Crystal & Symmetry & Case & Functional & Result & observed \\
\hline
tetragonal WSi2 & I4/mmm & (110) surface & r2SCAN & work function 4.22 eV & WSi2 (I4/mmm): work function = 4.7 eV (approximate mid-value of reported values) \\
Y7AmB16 & P6/mmm, #191 & - & r2SCAN & largest site-resolved magnetic moment 5.80 Bohr magnetons; saturation magnetization 0.00 T; magnitude of the spin polarisation P at the Fermi energy 0.00 %; min(E_non-FM) − EFM -29 meV per magnetic atom & - \\
Ni2Pt7 & P-31m, #162 & (0001) surface plane & RPBE & work function 5.31 eV & - \\
CdSc2SeS3 & R-3m & (0001) surface & r2SCAN+rVV10 & E_surf 0.91 J m-2 & - \\
Ti3AuGa2C2 & P63/mmc & - & r2SCAN & density ρ 7.67 g/cm3; energy above the convex hull of competing phases 59 meV per atom; cohesive energy of the solid 5.48 eV atom⁻¹; density of states at the Fermi level 0.34 per eV per atom & - \\
ordered Hf0.2Ti0.8N & R-3m, #166 & - & r2SCAN & formation energy -1.88 eV atom⁻¹ & - \\
Mg2FeIr2 & P4/nmm, #129 & (001) surface plane & RPA, on RPBE's structures & E_ads(H) from the RPA -0.38 eV & - \\
Na2HgGeO4 & Pc, #7 & - & DD-RSH-CAM with spin-orbit coupling & calculated difference between the lowest direct and fundamental band gaps (E_dir − Eg) in DD-RSH-CAM 0.11 eV & - \\
BaAs & P-62m, #189 & - & r2SCAN & elastic shear modulus 18 GPa; modulus of elasticity 46 GPa & - \\
CaLaSb2 & R-3m, #166 & - & r2SCAN & density ρ 5.15 g/cm3; energy above the convex hull of competing phases 140 meV per atom; cohesive energy of the solid 3.95 eV atom⁻¹; density of states at the Fermi level 0.86 per eV per atom & - \\
(NO2)8(ClF6)(PF6)7 & Cmmm, #65 & - & HSE06+D3 & density ρ 2.53 g/cm3 & - \\
Rb2Cr4O7 & P21/m & - & HSE06 & calculated minimum vertical gap between the valence and conduction bands 4.18 eV & - \\
BiRh2Te3 & P2_1/m, #11 & - & r2SCAN & density ρ 8.80 g/cm3; energy above the convex hull of competing phases 47 meV per atom; cohesive energy of the solid 3.73 eV atom⁻¹; density of states at the Fermi level 0.29 per eV per atom & - \\
Lu3Mg2GaGe2O12 & I4_1/a, #88 & - & r2SCAN & elastic shear modulus 84 GPa; modulus of elasticity 215 GPa & - \\
CeY11Co35GaB24 & Cm & - & r2SCAN & formation energy -0.39 eV atom⁻¹ & - \\
Mg2Hg8SeS9 & P1, #1 & - & r2SCAN+rVV10 & B0 27 GPa & - \\